Calculated properties

| Compound | Case | Functional | Remark | Result |
|---|---|---|---|---|
| decomposition of surface-bound CH3OH to surface-bound CH2OH and H on Mo(110) with 1.7 coadsorbed C6H6 per nm² | A = 1.75 nm² | harmonic transition-state theory on r2SCAN+rVV10//rev-vdW-DF2 | the same calculation in rev-vdW-DF2 missed its lab check on clean surfaces' barriers; any barrier to entering the layer is left out | log10 of the probability of reaction per impinging gas molecule at 300 °C, provided the layer does not block it -1.7 |
| the reaction ScCp3* → ScCp2* + (Cp)* on Al/Sc-terminated Al3Sc(111) precovered with 2.5 (Cp) per nm² | 2.03 nm² cell | harmonic transition-state theory on rev-vdW-DF2 | this method missed its lab check on clean surfaces' barriers; any barrier to entering the layer is left out; only an estimate, as no saddle converged; may be too fast, as any rise to the separated fragments isn't counted | log10 of the probability of reaction per impinging gas molecule at 300 °C, provided the layer does not block it -3.3 |
| CH3OH* → CH3O* + H* on Ir(211) at an hfac precoverage of 1.6 nm⁻² | 1.82 nm² cell, hfac: hexafluoroacetylacetonate | harmonic transition-state theory on optB88-vdW//rev-vdW-DF2 | the same calculation in rev-vdW-DF2 missed its lab check on clean surfaces' barriers; any barrier to entering the layer is left out | log10 of the probability of reaction per impinging gas molecule at 300 °C, provided the layer does not block it 0.0 |
| reaction RhCl3* → RhCl2* + Cl* on Si-terminated MnP-type RhSi(011) (axes b < a < c) precovered with 7.6 CH3 per nm² | A = 1.58 nm² | harmonic transition-state theory on RPBE//rev-vdW-DF2 | the layer rearranges into a higher form than its reference, and a lower one may exist; the search may have missed a lower arrangement of the layer; may be too fast, as any rise to the separated fragments isn't counted | log10 of the probability of reaction per impinging gas molecule at 300 °C, provided the layer does not block it -9.0 |
| the reaction Si2Cl6* → SiCl2SiCl3* + Cl* on Si-terminated IrSi(011) (axes b < a < c) precovered with 7.6 Cl per nm² | 1.57 nm² cell | harmonic transition-state theory on RPBE//rev-vdW-DF2 | the layer rearranges into a higher form than its reference, and a lower one may exist; may be too fast, as any rise to the separated fragments isn't counted | log10 of the probability of reaction per impinging gas molecule at 300 °C, provided the layer does not block it -47.6 |
| SiH3Cl(ads) → SiH2Cl(ads) + H(ads) on Si-terminated TaSi2(10-12), CH3O-precovered at 7.9 nm⁻² | A = 1.53 nm² | harmonic transition-state theory on r2SCAN+rVV10//rev-vdW-DF2 | the same calculation in rev-vdW-DF2 missed its lab check on clean surfaces' barriers; the layer has a lower arrangement that the search missed; the saddle has no imaginary mode on a rigid slab; the surface itself rearranges; the search may have missed a lower arrangement of the layer; may include a further rebuilding of the surface; any barrier to entering the layer is left out; the saddle is mainly another motion than the bond's breaking | log10 of the probability of reaction per impinging gas molecule at 300 °C, provided the layer does not block it -1.1 |
| reaction N2H4* → 2 NH2* on Rh(111) precovered with 1.3 hfac per nm² | 1.57 nm² cell, hfac: hexafluoroacetylacetonate | harmonic transition-state theory on optB88-vdW//rev-vdW-DF2 | the same calculation in rev-vdW-DF2 missed its lab check on clean surfaces' barriers; any barrier to entering the layer is left out | log10 of the probability of reaction per impinging gas molecule at 300 °C, provided the layer does not block it 0.0 |
| the reaction Ru(CH3)Cp(CO)2* → Ru(cyclo[CCHCHCHCH])(CH3)(CO)2* + H* on Ru(0001) precovered with 6.3 CH3 per nm² | 1.59 nm² cell | harmonic transition-state theory on r2SCAN+rVV10//rev-vdW-DF2 | the same calculation in rev-vdW-DF2 missed its lab check on clean surfaces' barriers; the layer rearranges into a higher form than its reference, and a lower one may exist; the search may have missed a lower arrangement of the layer; any barrier to entering the layer is left out; may be too fast, as any rise to the separated fragments isn't counted | log10 of the probability of reaction per impinging gas molecule at 300 °C, provided the layer does not block it 0.0 |
| reaction Al(iPr-amd)(CH3)2* → Al(iPr-amd)(CH3)* + CH3* on Al-terminated θ-CuAl2(001) | iPr-amd: N,N'-diisopropylacetamidinate | harmonic transition-state theory on rev-vdW-DF2 | this method missed its lab check on barriers; the barrier may be too low, as DFT didn't follow the whole path | log₁₀ of the surface reaction probability per collision from the gas phase at 300 °C -2.7 |
| reaction Ni(iPr-amd)2* → Ni(iPr-amd)* + iPr-amd* on Al/Ni-terminated NiAl(110) precovered with 8.5 H per nm² | 1.64 nm² cell, iPr-amd: N,N'-diisopropylacetamidinate | harmonic transition-state theory on RPBE//rev-vdW-DF2 | the barrier may be far too high, as the path may not begin at the reactant's lowest pose; the surface itself rearranges; any barrier to entering the layer is left out; DFT didn't follow the whole path; may be too fast, as any rise to the separated fragments isn't counted | log10 of the probability of reaction per impinging gas molecule at 300 °C, provided the layer does not block it -27.6 |
| the reaction Al(C2H5)2(Cp)* → Al(C2H5)(Cp)* + C2H5* on Al-terminated Ni2Al3(10-11) | - | harmonic transition-state theory on rev-vdW-DF2 | this method missed its lab check on barriers; no saddle was found on the path | log₁₀ of the surface reaction probability per collision from the gas phase at 300 °C 0.0 |
| the reaction HCl* → Cl* + H* on Al-terminated RuAl(100) precovered with 5.6 Cl per nm² | 1.07 nm² cell | harmonic transition-state theory on rev-vdW-DF2 | this method missed its lab check on clean surfaces' barriers; the search may have missed a lower arrangement of the layer; any barrier to entering the layer is left out | log10 of the probability of reaction per impinging gas molecule at 300 °C, provided the layer does not block it 0.0 |
| SiH4* → SiH3* + H* on I-precovered, Si-terminated NbSi2(10-12) (5.2 I/nm²) | A = 1.53 nm² | harmonic transition-state theory on rev-vdW-DF2 | this method missed its lab check on clean surfaces' barriers; the surface itself rearranges; the layer rearranges into a higher form than its reference, and a lower one may exist | log10 of the probability of reaction per impinging gas molecule at 300 °C, provided the layer does not block it -1.4 |
| reaction SiH3CH3* → SiH2CH3* + H* on Si-terminated PtSi(011) (axes b < a < c) precovered with 4.4 PF3 per nm² | A = 1.58 nm² | harmonic transition-state theory on optB88-vdW//rev-vdW-DF2 | the same calculation in rev-vdW-DF2 missed its lab check on clean surfaces' barriers; the layer has a lower arrangement that the search missed; counts from the reactant's rearranged layer; the search may have missed a lower arrangement of the layer; any barrier to entering the layer is left out | log10 of the probability of reaction per impinging gas molecule at 300 °C, provided the layer does not block it -6.1 |
| the reaction AlH(CH3)2* → AlH(CH3)* + CH3* on Al-terminated Al3Ta(110) precovered with 5.7 I per nm² | 1.4 nm² cell | harmonic transition-state theory on rev-vdW-DF2 | this method missed its lab check on clean surfaces' barriers; the layer rearranges into a higher form than its reference, and a lower one may exist; any barrier to entering the layer is left out; only an estimate, as no saddle converged; further bonds break past the saddle | log10 of the probability of reaction per impinging gas molecule at 300 °C, provided the layer does not block it 0.0 |
| the reaction TiCpCl3* → Ti(cyclo[CCHCHCHCH])Cl3* + H* on Al-terminated γ-TiAl(110) precovered with 6.6 H per nm² | 1.37 nm² cell | harmonic transition-state theory on r2SCAN+rVV10//rev-vdW-DF2 | the same calculation in rev-vdW-DF2 missed its lab check on clean surfaces' barriers; the layer has a lower arrangement that the search missed; the energy of spin polarization is rev-vdW-DF2's; counts from the reactant's rearranged layer; the top may be too high, as its layer is in a higher form than the reactant's; the slab's lower magnetic state isn't used; may be too fast, as any rise to the separated fragments isn't counted | log10 of the probability of reaction per impinging gas molecule at 300 °C, provided the layer does not block it -0.3 |
| H loss from SiH4* to give SiH3* and H* on the Si-terminated (112) facet of tetragonal-phase WSi2 already carrying 8.0 Cl adatoms per nm² | A = 1.24 nm² | harmonic transition-state theory on rev-vdW-DF2 | this method missed its lab check on clean surfaces' barriers; the layer has a lower arrangement that the search missed; the surface itself rearranges; counts from the reactant's rearranged layer; may include a further rebuilding of the surface | log10 of the probability of reaction per impinging gas molecule at 300 °C, provided the layer does not block it -15.4 |
| SiCl2* ⟶ SiCl* + Cl* on a 4.4 nm⁻² Cl-precovered, Si-terminated Mo3Si(110) surface | A = 1.35 nm² | harmonic transition-state theory on r2SCAN+rVV10//rev-vdW-DF2 | the same calculation in rev-vdW-DF2 missed its lab check on clean surfaces' barriers; any barrier to entering the layer is left out | log10 of the probability of reaction per impinging gas molecule at 300 °C, provided the layer does not block it 0.0 |
| Br loss from MoBr4* to give MoBr3* and Br* on the Si-terminated (112) facet of tetragonal-phase MoSi2 already carrying 8.1 Cl adatoms per nm² | A = 1.24 nm² | harmonic transition-state theory on optB88-vdW//rev-vdW-DF2 | the same calculation in rev-vdW-DF2 missed its lab check on clean surfaces' barriers; the layer has a lower arrangement that the search missed; the saddle has no imaginary mode on a rigid slab; the surface itself rearranges; the layer rearranges into a higher form than its reference, and a lower one may exist; may include a further rebuilding of the surface; may be too fast, as any rise to the separated fragments isn't counted | log10 of the probability of reaction per impinging gas molecule at 300 °C, provided the layer does not block it -15.6 |
| SiH3N(CH3)2* → SiH2N(CH3)2* + H* on NiSi(111) (Ni/Si-terminated) with 1.9 nm⁻² of preadsorbed N,N'-dimethylacetamidinate | 1.54 nm² cell, Me-amd: N,N'-dimethylacetamidinate | harmonic transition-state theory on RPBE//rev-vdW-DF2 | the layer rearranges into a higher form than its reference, and a lower one may exist; the search may have missed a lower arrangement of the layer; may be too fast, as any rise to the separated fragments isn't counted | log10 of the probability of reaction per impinging gas molecule at 300 °C, provided the layer does not block it -12.6 |
| Si2Cl6* → 2 SiCl3* reaction on the mixed cobalt/silicon-terminated CoSi(100) carrying 3.4 CO nm⁻² | A = 1.17 nm² | harmonic transition-state theory on r2SCAN+rVV10//rev-vdW-DF2 | the same calculation in rev-vdW-DF2 missed its lab check on clean surfaces' barriers; any barrier to entering the layer is left out; only an estimate, as no saddle converged; the slab's lower magnetic state isn't used; may be too fast, as any rise to the separated fragments isn't counted | log10 of the probability of reaction per impinging gas molecule at 300 °C, provided the layer does not block it -3.4 |
| H loss from SiH2I2* to form SiHI2* and H* on the Si-terminated (111) facet of C54-type TiSi2 already bearing 15.4 F adatoms per nm² | A = 1.36 nm² | harmonic transition-state theory on rev-vdW-DF2 | this method missed its lab check on clean surfaces' barriers; the layer has a lower arrangement that the search missed; the surface itself rearranges; counts from the reactant's rearranged layer; the top may be too high, as its layer is in a higher form than the reactant's; may include a further rebuilding of the surface | log10 of the probability of reaction per impinging gas molecule at 300 °C, provided the layer does not block it -10.5 |
| reaction Ni(CH2CHCH2)(Cp)* → Ni(CH2CHCH)(Cp)* + H* on Si-terminated NiSi2(111) precovered with 2.6 N(CH3)2 per nm² | A = 1.15 nm² | harmonic transition-state theory on RPBE//rev-vdW-DF2 | may be too fast, as any rise to the separated fragments isn't counted | log10 of the probability of reaction per impinging gas molecule at 300 °C, provided the layer does not block it -23.0 |
| RuCl2(CO)3* → RuCl(CO)3* + Cl* step on CsCl-type RuSi(110) with Ru/Si termination and 16.5 Ru atoms nm⁻² of precoverage | A = 0.97 nm² | harmonic transition-state theory on rev-vdW-DF2 | this method missed its lab check on clean surfaces' barriers; the program warned about an electronic state; no saddle, as the path falls straight to the products; may be too fast, as any rise to the separated fragments isn't counted; further bonds break past the saddle | log₁₀ of the surface reaction probability per collision from the gas phase at 300 °C 0.0 |